Relaxed structures from a DFT study of interstitial H near the interface of SiO2 on GaN(1-100)

They can include metastable forms and reference structures, such as a clean host or a free molecule. Learned potentials proposed many of the starting structures, and made any amorphous part.

A periodic cell (Ga160H9N160O140Si70, net moment 1 μB), relaxed in HSE06:
539
Lattice="12.7344 10.3688 0 -12.7344 10.3688 0 -0.7418 0.9081 25.2844" pbc="T T T"
N -1.839 4.703 0.422
N -1.839 15.072 0.422
Ga -1.829 2.729 0.599
N 4.574 4.837 0.636
Ga 1.393 8.046 0.608
N -11.272 10.037 0.607
N 1.463 10.037 0.607
Ga -1.829 13.098 0.598
N 4.574 15.205 0.635
Ga 1.393 18.415 0.608
Ga 1.405 2.795 0.694
N -5.02 4.61 0.703
N 1.397 4.748 0.677
Ga -1.802 7.935 0.657
Ga -4.997 8.018 0.7
Ga 7.739 8.018 0.7
N -1.883 9.89 0.65
N 10.852 9.89 0.651
Ga 1.405 13.164 0.693
N -5.019 14.979 0.703
N 1.397 15.116 0.676
Ga -1.801 18.304 0.657
Ga -8.183 8.056 0.808
Ga 4.551 8.056 0.808
N -8.113 10.011 0.833
N 4.622 10.011 0.832
Ga -8.141 13.248 0.809
Ga 4.594 13.248 0.808
N -5.037 9.987 0.909
N 7.698 9.987 0.909
Ga -5.003 13.066 0.944
Ga 7.732 13.066 0.944
Ga -0.214 0.239 1.501
Ga -3.396 5.363 1.546
Ga -0.251 5.425 1.475
Ga -0.216 10.608 1.498
Ga -3.395 15.732 1.547
Ga -0.251 15.794 1.474
N -0.223 2.189 1.578
Ga 2.969 5.48 1.599
N -3.393 7.312 1.628
N -0.184 7.377 1.592
N -0.223 12.558 1.577
Ga 2.969 15.849 1.598
N -3.391 17.681 1.629
N -0.184 17.746 1.591
Ga -6.564 5.425 1.655
Ga 6.172 5.425 1.654
N -6.575 7.369 1.689
N 2.92 7.422 1.676
N 6.161 7.369 1.688
Ga -3.388 10.581 1.725
Ga 9.347 10.581 1.725
Ga -9.748 10.651 1.696
Ga 2.988 10.651 1.693
N -3.33 12.525 1.727
N 9.404 12.525 1.727
N -9.752 12.601 1.689
N 2.983 12.602 1.688
N 2.92 17.791 1.675
Ga -6.588 10.636 1.84
Ga 6.147 10.636 1.839
N -6.621 12.575 1.836
N 6.113 12.575 1.836
Ga -0.224 2.823 3.418
N -3.387 4.774 3.419
N -0.229 4.786 3.353
N 2.972 4.81 3.438
Ga -0.202 8.007 3.427
N -0.208 9.972 3.375
Ga -0.225 13.194 3.416
N -3.385 15.144 3.42
N -0.23 15.157 3.352
N 2.972 15.18 3.437
Ga -0.202 18.375 3.426
N -0.206 20.34 3.377
Ga -3.362 2.821 3.522
Ga 2.967 2.853 3.507
Ga -9.793 8.024 3.504
Ga -6.576 7.999 3.526
Ga -3.385 7.97 3.465
Ga 2.942 8.024 3.505
Ga 6.161 7.999 3.524
Ga 9.352 7.97 3.467
N -3.383 9.929 3.526
N 9.352 9.929 3.526
N -9.768 9.982 3.502
N 2.968 9.982 3.5
Ga -3.363 13.191 3.522
Ga 2.969 13.225 3.505
N -6.58 15.17 3.495
N 6.153 15.171 3.496
N -6.586 9.948 3.612
N 6.149 9.949 3.612
Ga -6.585 13.22 3.609
Ga 6.15 13.221 3.609
Ga -1.79 5.418 4.346
Ga 1.352 5.428 4.343
Ga -1.789 15.789 4.347
Ga 1.352 15.798 4.341
N -1.773 2.178 4.41
N 1.357 2.204 4.38
Ga -4.965 5.421 4.391
Ga 4.549 5.441 4.402
N -8.195 7.388 4.426
N -4.972 7.366 4.421
N -1.78 7.368 4.385
N 1.356 7.38 4.416
N 4.543 7.387 4.421
N 7.765 7.366 4.421
Ga -11.381 10.617 4.372
Ga -1.772 10.591 4.381
Ga 1.353 10.624 4.36
Ga 10.963 10.59 4.381
N -1.773 12.55 4.412
N -4.959 12.556 4.448
N 1.357 12.579 4.378
N 7.776 12.556 4.448
Ga -4.965 15.79 4.391
Ga 4.548 15.812 4.402
N -1.776 17.738 4.389
N 1.356 17.749 4.414
Ga -8.194 10.615 4.459
Ga -4.964 10.596 4.454
Ga 4.541 10.616 4.459
Ga 7.771 10.596 4.454
N -8.196 12.569 4.458
N 4.538 12.571 4.46
Ga -1.795 2.824 6.236
Ga 1.363 2.831 6.218
N -4.973 4.785 6.232
N -1.802 4.779 6.197
N 1.364 4.786 6.192
N 4.564 4.789 6.237
Ga -1.786 8.004 6.228
N -11.366 9.973 6.213
N -1.785 9.961 6.223
N 1.367 9.986 6.201
N 10.951 9.962 6.223
Ga -1.795 13.2 6.236
Ga 1.363 13.206 6.217
N -4.971 15.154 6.232
N -1.797 15.156 6.199
N 1.364 15.161 6.193
N 4.559 15.166 6.24
Ga -1.778 18.376 6.233
Ga 1.371 18.386 6.25
Ga -8.189 8.017 6.267
Ga -4.978 8.009 6.258
Ga 1.37 8.009 6.258
Ga 4.554 8.014 6.262
Ga 7.761 8.009 6.258
N -8.189 9.967 6.275
N -4.975 9.961 6.276
N 4.547 9.967 6.275
N 7.76 9.961 6.276
Ga -8.18 13.206 6.273
Ga -4.967 13.199 6.271
Ga 4.554 13.213 6.274
Ga 7.767 13.199 6.271
Ga -0.221 5.413 7.144
Ga 2.955 5.419 7.135
N -9.784 12.562 7.146
N 2.951 12.569 7.146
Ga -0.217 15.795 7.147
Ga 2.951 15.801 7.138
N -0.215 2.189 7.155
Ga -3.378 5.419 7.152
N -6.587 7.378 7.167
N -3.373 7.372 7.155
N -0.221 7.357 7.189
N 2.973 7.364 7.189
N 6.154 7.377 7.166
Ga -9.787 10.607 7.162
Ga -6.584 10.605 7.162
Ga -3.372 10.604 7.157
Ga -0.212 10.612 7.155
Ga 2.953 10.617 7.16
Ga 6.152 10.607 7.162
Ga 9.364 10.603 7.157
N -6.571 12.563 7.164
N -3.377 12.561 7.182
N -0.216 12.565 7.155
N 6.163 12.565 7.164
N 9.356 12.559 7.183
Ga -6.568 15.794 7.15
Ga -3.377 15.79 7.153
Ga 6.165 15.796 7.151
N -3.367 17.742 7.156
N -0.199 17.747 7.202
N 2.952 17.753 7.201
Ga -0.206 20.971 7.157
H 1.379 8.888 8.123
Ga -0.223 2.832 8.981
N -3.379 4.784 8.996
N -0.22 4.788 8.99
N 2.954 4.789 8.971
Ga -6.591 8.014 9.005
Ga -3.362 8.015 8.986
Ga 6.143 8.015 9.004
N -9.779 9.968 8.99
N -6.591 9.964 8.983
N -3.385 9.972 8.989
N -0.223 9.985 9
N 2.972 9.989 9.001
N 6.15 9.966 8.983
N 9.356 9.97 8.988
Ga -9.774 13.201 8.969
Ga -6.57 13.208 8.991
Ga -3.394 13.205 9.02
Ga -0.226 13.205 8.982
Ga 2.962 13.206 8.97
Ga 6.169 13.211 8.991
Ga 9.345 13.202 9.02
N -6.564 15.162 8.991
N -3.382 15.155 8.995
N -0.221 15.162 8.99
N 2.955 15.164 8.97
N 6.172 15.164 8.991
Ga -3.363 18.383 8.986
N -0.205 20.332 8.989
Ga -0.172 8.012 9.051
Ga 2.95 8.019 9.055
Ga -0.18 18.383 9.055
Ga 2.956 18.392 9.056
N -1.8 2.198 9.939
N 1.369 2.175 9.861
Ga -4.964 5.406 9.934
Ga -1.802 5.413 9.949
Ga 1.371 5.444 9.911
Ga 4.556 5.439 9.872
N -4.968 7.359 9.859
N -1.778 7.368 9.948
N 7.765 7.359 9.859
Ga -11.356 10.578 9.934
Ga -8.185 10.591 9.905
Ga -5 10.623 9.872
Ga -1.805 10.617 9.918
Ga 1.378 10.59 9.944
Ga 4.567 10.601 9.916
Ga 7.742 10.623 9.872
Ga 10.947 10.607 9.907
N -8.168 12.552 9.865
N -4.995 12.58 9.95
N -1.804 12.576 9.942
N 1.369 12.552 9.862
N 4.57 12.56 9.867
N 7.743 12.58 9.95
Ga -4.966 15.775 9.934
Ga -1.805 15.781 9.95
Ga 1.37 15.823 9.906
Ga 4.559 15.808 9.873
N -1.781 17.735 9.949
N -8.184 7.39 9.977
N 4.549 7.391 9.977
N 1.403 7.383 10.104
N 1.4 17.768 10.077
Ga 1.376 2.865 11.638
Ga -4.96 8.035 11.643
Ga 7.773 8.034 11.643
Ga 1.376 13.242 11.639
N 1.361 4.825 11.72
N 4.561 4.802 11.675
N -8.203 9.957 11.724
N -5.014 9.979 11.67
N -1.789 9.954 11.727
N 4.536 9.959 11.73
N 7.723 9.979 11.67
N 10.949 9.952 11.721
Ga -8.181 13.213 11.664
Ga 4.555 13.217 11.667
N 1.361 15.204 11.716
N 4.562 15.173 11.677
Ga -1.792 2.848 11.775
N -4.946 4.776 11.795
N -1.828 4.796 11.801
Ga -8.159 8.023 11.842
Ga -1.775 8.005 11.771
Ga 4.575 8.023 11.843
N -11.35 9.931 11.757
N 1.385 9.931 11.761
Ga -5.021 13.202 11.811
Ga -1.794 13.22 11.78
Ga 7.715 13.202 11.812
N -4.947 15.145 11.795
N -1.829 15.167 11.803
Ga -1.776 18.373 11.771
Ga 1.412 8.008 12.022
Ga 1.411 18.381 12.012
N -9.783 12.593 12.516
N 2.95 12.596 12.516
N -0.165 2.144 12.612
N -6.483 7.332 12.604
N 6.251 7.332 12.606
N -3.413 7.423 12.645
Ga -3.413 10.582 12.593
Ga 9.327 10.581 12.588
N -3.398 12.516 12.639
N -0.164 12.516 12.612
N 9.339 12.514 12.636
Ga -6.588 15.744 12.648
Ga 6.148 15.745 12.648
N -3.414 17.791 12.645
Ga -0.213 5.367 12.748
Ga 2.984 5.408 12.653
Ga -6.601 10.544 12.661
Ga -0.203 10.546 12.692
Ga 6.138 10.545 12.666
Ga -9.773 10.613 12.714
Ga 2.962 10.615 12.716
N -6.643 12.507 12.72
N 6.094 12.508 12.722
Ga -0.213 15.739 12.748
Ga 2.985 15.78 12.653
Ga -0.202 20.913 12.689
Ga -3.391 5.442 12.81
Ga -3.393 15.811 12.81
N -0.245 7.322 12.909
N -0.242 17.692 12.904
N 3.105 7.366 13.104
N 3.103 17.737 13.101
H -3.371 12.787 13.622
H 9.368 12.785 13.619
Si 0.039 2.76 14.242
O -0.186 4.338 14.248
O 2.887 4.442 14.152
Si -6.361 7.965 14.249
O -6.639 9.533 14.181
O 6.1 9.533 14.184
O -3.578 9.773 14.186
O 9.162 9.773 14.183
H -9.85 10.277 14.196
H 2.887 10.281 14.198
Si 0.04 13.131 14.242
Si -9.839 13.227 14.158
Si 2.895 13.229 14.158
O -0.184 14.71 14.247
O -6.749 14.773 14.174
O 2.884 14.813 14.15
O 5.987 14.774 14.175
Si -3.517 18.55 14.249
Si 6.375 7.963 14.251
Si -3.519 8.18 14.251
O -0.23 9.613 14.264
Si -6.98 13.204 14.325
Si 5.756 13.206 14.327
O -0.228 19.982 14.262
Si -0.589 8.077 14.512
Si -0.586 18.446 14.509
O -3.275 5.048 14.59
O -3.276 15.416 14.59
O 1.509 2.298 14.776
O -8.462 12.717 14.813
O 1.509 12.668 14.777
O 4.272 12.721 14.813
O -7.523 7.076 14.936
O 5.215 7.075 14.94
Si 3.639 7.479 14.883
O -4.906 7.601 14.883
O 7.832 7.601 14.884
O -2.132 7.758 14.935
Si 3.636 17.851 14.88
O -2.129 18.125 14.932
O -1.081 1.931 15.055
O -1.081 12.303 15.054
O -6.07 12.528 15.439
O 6.663 12.529 15.442
O -9.04 8.913 15.68
O 3.696 8.912 15.681
O 2.853 6.448 15.839
O 0.157 7.388 15.758
O 2.851 16.819 15.837
O 0.159 17.758 15.756
Si -3.379 4.724 16.16
Si -3.381 15.093 16.16
O -4.839 4.149 16.506
O -4.84 14.517 16.506
Si -1.37 2.308 16.595
O -2.356 3.552 16.59
Si -1.371 12.678 16.594
O -2.356 13.923 16.591
Si -5.473 13.088 16.826
Si 7.263 13.088 16.828
O -4.495 11.87 17.154
O 8.24 11.87 17.155
O 0.026 2.732 17.269
O -3.129 5.881 17.256
Si -8.836 9.161 17.285
Si 3.899 9.16 17.286
O 0.026 13.101 17.268
O -3.132 16.251 17.256
Si 0.096 7.587 17.376
O -1.965 11.417 17.401
O 10.77 11.416 17.402
Si 0.096 17.957 17.375
Si 2.786 6.415 17.469
Si 2.785 16.785 17.467
O 0.401 9.161 17.585
O -9.94 10.29 17.645
O 2.795 10.29 17.645
O 0.401 19.53 17.585
O 1.246 6.587 17.925
O 1.245 16.956 17.924
O -9.104 7.706 17.958
O 3.63 7.706 17.96
O -7.452 9.628 18.006
O 5.283 9.627 18.007
O 3.416 5.097 18.149
O -6.444 13.347 18.072
O 6.293 13.348 18.074
O 3.416 15.466 18.147
O -1.252 7.288 18.189
Si -3.373 11.464 18.196
Si 9.361 11.464 18.198
O -1.252 17.656 18.186
Si -11.292 9.988 18.483
Si 1.443 9.988 18.483
Si -2.619 6.551 18.628
Si -2.619 16.92 18.627
Si 0.436 2.507 18.812
O -3.702 10.041 18.801
O 9.032 10.042 18.803
Si 0.436 12.877 18.811
O 1.652 3.461 19.119
O -3.791 7.532 19.139
O -11.919 11.336 19.059
O 0.817 11.337 19.058
O 1.652 13.831 19.118
O -3.791 17.902 19.139
Si 3.103 4.039 19.343
O -3.309 12.618 19.329
O 9.425 12.618 19.33
Si 3.103 14.409 19.342
O -8.576 13.201 19.403
O 4.158 13.203 19.402
Si -6.994 12.946 19.525
Si 5.741 12.946 19.526
Si -7.104 9.863 19.599
Si 5.63 9.862 19.6
O 1.848 9.012 19.679
O 1.848 19.38 19.678
O -0.774 2.94 19.768
Si -4.178 8.92 19.84
Si 8.557 8.92 19.841
O -6.69 11.403 19.83
O 6.043 11.403 19.831
O -0.774 13.309 19.766
O -2.303 5.619 19.939
O -2.304 15.989 19.938
O -5.792 9.002 20.044
O 6.943 9.002 20.046
Si -2.131 2.404 20.431
Si -2.131 12.773 20.43
O -8.42 9.586 20.523
O 4.315 9.585 20.524
O -6.335 13.795 20.743
O 6.399 13.794 20.745
O 3.115 4.708 20.803
Si -9.811 8.796 20.842
Si 2.923 8.795 20.842
O 3.115 15.079 20.801
O 3.333 7.258 20.933
O 3.334 17.629 20.933
O -1.839 11.293 20.968
O 10.895 11.293 20.969
O -4.567 5.337 21.163
O 5.479 5.82 21.23
O -3.31 9.115 21.21
O 9.425 9.115 21.211
O -4.567 15.706 21.162
O 5.479 16.189 21.23
Si -2.968 5.091 21.327
Si -2.968 15.46 21.326
O -2.636 3.511 21.483
Si 3.883 5.899 21.533
O -2.636 13.88 21.482
Si -6.039 15.162 21.546
Si 6.695 15.162 21.547
Si 3.883 16.269 21.532
O -0.676 8.999 21.781
Si -2.021 9.922 21.796
O -0.675 19.368 21.781
Si -2.021 20.29 21.797
O -10.674 9.173 22.143
O 2.06 9.171 22.144
O -2.388 5.768 22.715
O -2.388 16.137 22.714
Si 0.583 9.302 22.793
Si 0.583 19.671 22.793
O 3.488 5.795 23.111
O -12.421 10.885 23.125
O 0.313 10.885 23.124
O 3.488 16.164 23.11
O -6.026 15.052 23.169
O 6.708 15.052 23.17
O -2.213 10.426 23.312
O 10.523 10.426 23.314
O -4.524 11.045 23.836
O 8.211 11.045 23.836
O -7.308 11.075 23.898
O 5.428 11.074 23.897
O -10.106 11.265 23.857
O 2.629 11.265 23.856
O -4.461 6.608 23.959
O -4.461 16.976 23.958
Si -2.856 6.465 24.111
O -7.103 6.817 24.139
O 5.632 6.816 24.139
Si -2.856 16.834 24.11
O 0.556 8.441 24.155
O 0.556 18.81 24.154
Si -5.832 5.855 24.258
Si -2.992 11.404 24.293
Si 9.744 11.404 24.294
Si -11.638 11.663 24.27
Si 1.096 11.662 24.27
Si -5.832 16.224 24.257
O -2.645 2.597 24.374
O 0.789 2.855 24.376
Si 4.041 6.62 24.373
O -2.291 7.921 24.381
O -2.646 12.965 24.374
O 0.789 13.223 24.375
Si 4.041 16.989 24.373
O -2.292 18.29 24.381
O -9.254 8.097 24.527
O 3.48 8.097 24.528
H -5.699 8.733 24.47
H 7.04 8.733 24.47
Si -8.704 11.672 24.51
Si 4.031 11.672 24.509
Si -5.875 11.539 24.552
Si 6.86 11.539 24.552
O -8.658 13.264 24.554
O 4.077 13.264 24.553
O -5.785 13.11 24.667
O 6.949 13.11 24.667
H 0.687 5.99 24.996
H 0.687 16.359 24.995
